Calculated properties

According to PBE, SnC3Si12 in I-4m2 (remark: doubtful: it includes the strain energy of another functional's geometry) has an energy relative to the composition-weighted average of SnSi3 and CSi3 in their P-4m2 forms of 134.9 meV/atom.

At the PBE level, CSi6Sn in No. 111 (remark: doubtful: it includes the strain energy of another functional's geometry) shows an energy relative to the composition-weighted average of SnSi3 and CSi3 in their P-4m2 forms of 124.5 meV/atom.